DFT results

amorphous Ga-Zn oxide (Ga:Zn = 1:1), O atom (neighbours Ga at 1.83 Å (which has 3 O), Ga at 1.87 Å (4 O), Zn at 2.04 Å (4 O); 1.96 Å from the defect) at an O vacancy holding one H (charge 0; as H on metal; the missing O was bonded to 2 Ga and 1 Zn; nearest metals Zn at 1.9 Å, Ga at 1.9 Å, Ga at 2.3 Å, Zn at 3.3 Å and Ga at 3.3 Å) by DFT (r2SCAN) (remark: a learned potential made the glass; this form is never the stable one in HSE06) -> s-like net spin within the atom's PAW radius 0.005 electrons, on-site p spin magnetisation within the PAW radius 0.077 electrons
cubic Mo (Im-3m), cleavage along the (310) plane, cut between atomic planes 1.00 Å apart by DFT (r2SCAN) (remark: not checked against measurements; r2SCAN probably overstates the clean faces' magnetism) -> relaxed work of separation W_sep in the 1×1 surface cell (both surfaces combined) 6.73 J m⁻², rigid decohesion energy (sum over both surfaces, no relaxation) 7.41 J m⁻², theoretical cohesive strength for rigid-block separation 41.2 GPa, crack opening at the maximum of the traction–separation curve 0.6 Å, unrelaxed cleavage energy per broken bond 0.73 eV
the gas-phase dissociation CH2BrI⁺ (rearranged) → CHBrI⁺ + H by ωB97M-V//ωB97X-D3(BJ) (remark: not checked against measurements) -> dissociation energy (T = 0 K) 2.57 eV
methylated amorphous SiO2 (a model of SiOCH), with 2.8 Si-CH3 and 1.4 OH per nm², reaction [C4H9O3P]H* + Ru(EtCp)(dmpd) → [C4H9O3P]Ru(EtCp)* + Hdmpd (Ru(EtCp)(dmpd) = (2,4-dimethylpentadienyl)(ethylcyclopentadienyl)ruthenium) at a full inhibitor layer of butylphosphonic acid (bound by BuPO3H2 + OH* → PC4H10O3* + H2O; 0.7 per nm²), 1.45 nm² cell by r2SCAN+rVV10 (remark: one patch of a glass that a learned potential made; the slab may have a lower form) -> partial charge of the reacting H atom at the transition state from Bader analysis 0.37 e, partial charge of the reacting Ru atom at the transition state from Bader analysis 0.84 e, partial charge of the reacting C atom at the transition state from Bader analysis -0.21 e
isolated neutral H–Co atom pair, lowest electronic state found, classical scattering by the repulsive part of the potential, by centre-of-mass energy by scalar-relativistic PBE0 (remark: not checked against measurements) -> cross section for momentum transfer at an energy of 100 eV 0.725 Å², cross section for momentum transfer at an energy of 300 eV 0.344 Å², cross section for momentum transfer at an energy of 1000 eV 0.122 Å², cross section for momentum transfer at an energy of 3000 eV 0.0358 Å²
ligand-transfer intermediate in the gas-phase reaction IrF6 + Al(C2H5)3 → Ir(C2H5)F5 + Al(C2H5)2F, quartet, whose only reacting bonds are the old Ir-F and the new Al-F by ωB97X-D3(BJ) -> interatomic distance R(Ir-F) for the bond cleaved during the reaction 2.13 Å, iridium-fluorine bond order from Mayer analysis for the bond that the reaction breaks 0.28, interatomic distance R(Al-C) for the bond cleaved during the reaction 2.60 Å, aluminum-carbon bond order from Mayer analysis for the bond that the reaction breaks 0.34, Ir-C bond distance (bond that forms during the reaction) 4.33 Å, Mayer bond order of the Ir–C bond formed in the reaction 0.00
SiH adsorbed on Co(0001) by RPBE//rev-vdW-DF2 (remark: the same calculation in rev-vdW-DF2 missed its lab check) -> E_f (vs. SiH4(g), H2(g)) -0.52 eV
a-Si3N4 surface bearing 4.3 NH2 groups and 4.3 NH groups per nm², MoO2Cl2 adsorbed on a full inhibitor layer of benzotriazole (bound by benzotriazole + NH2* → C6H4N3* + NH3; 3.4 per nm²), 1.16 nm² cell by transition-state theory on optB88-vdW//r2SCAN+rVV10 (remark: not checked against measurements; one patch of a glass that a learned potential made; the slab has a lower form; with estimated vibrations) -> Arrhenius activation energy of molecular desorption at 400 °C 0.86 eV, base-10 logarithm of the rate constant for desorption of the intact molecule in s⁻¹ at 250 °C 9.3, base-10 logarithm of the rate constant for desorption of the intact molecule in s⁻¹ at 400 °C 11.2, base-10 logarithm of the rate constant for desorption of the intact molecule in s⁻¹ at 550 °C 12.4
orthorhombic La2Al3Ge4 (Cmce), r2SCAN structure, axes a < c < b by LAK -> ⟨v_F⟩ 6.31 ×10⁵ m/s
C2H2 adsorbed on the Rh(111) surface by rev-vdW-DF2 (remark: this method missed its lab check) -> adsorption energy ΔE_ads (exothermic negative) -2.86 eV, E_f (vs. CH4(g), H2(g)) 1.65 eV
cubic TaC (Fm-3m), cleavage along the (111) plane, cut between atomic planes 1.29 Å apart, with C outermost on one side and Ta on the other by DFT (r2SCAN) -> areal density of broken bonds 34.8 per nm², longitudinal stiffness coefficient C_nnnn along the plane normal n 596 GPa
monoclinic ordered In0.125Al0.875N (Cm), Fe substitutional on Al, an ordered alloy, on the 2a site with 4 N neighbours at a mean 1.91 Å by r2SCAN with HSE06 band edges (remark: this method missed its lab check on levels) -> zero-phonon energy for hole capture at a centre of charge -1 3.34 eV, relaxation energy for hole capture in charge state -1 0.59 eV, mean phonon energy E_ph for capture of a hole by the -1 charge state 79 meV, lower bound to the Huang-Rhys S factor for hole capture at a centre in charge state -1 7.5, classical activation energy for non-radiative capture of a hole by the defect with charge -1 3.17 eV, FWHM at 300 K of the luminescence from hole capture by a centre of charge -1 0.54 eV